Computed values

When tetragonal Cs<sub>4</sub>KCuO<sub>2</sub>Te [P4/mmm] is calculated with PBEsol, the calculated min. direct gap is 0.806 eV.

We ran rSCAN on trigonal Sc<sub>2</sub>InN<sub>3</sub> (scandium indium nitride) [P-3m1] (+1% axial strain along [0001] at fixed cross-section) and found that its strain energy is 1.388 meV atom⁻¹ and its uniaxial stress σ (positive in tension) is 3.964 GPa.

When S [P3221] (+1.2% shear strain between [1-100] and [11-20]) is calculated with rVV10, the lowest zone-center optical phonon frequency (negative if imaginary) is 19.01 cm-1.

We ran HSE06 on hexagonal MgCuP (magnesium copper phosphide) [P6<sub>3</sub>mc] and found that its CBM effective mass is 0.36 m_e.

We ran r²SCAN+SOC on hexagonal Zr-Pt-Li-Zn compound Zr<sub>3</sub>Pt<sub>2</sub>LiZn<sub>3</sub> [P-62m] and found that its formation energy from the elements is -0.67 eV atom⁻¹.

When tetragonal Cu<sub>3</sub>PSe<sub>4</sub> [I-42m] is calculated with optPBE-vdW, the elastic stiffness constant C<sub>44</sub> is 34.10 GPa, the ν<sub>H</sub> is 0.324, the polycrystalline longitudinal elastic wave velocity v<sub>l</sub> is 4.233 km/s, the polycrystalline transverse sound velocity is 2.162 km/s and the Debye temperature Θ<sub>D</sub> from the average sound velocity is 258.7 K.

When tetragonal Sn<sub>4</sub>CdS<sub>3</sub>Se<sub>2</sub> [I4mm] is calculated with r2SCAN, the electronic density of states near the Fermi level (within about 0.2 eV) is 0.026 states/eV per atom.

When trigonal PdTeSe [P3m1] is calculated with WC, the calculated bandgap energy is 0.00 eV.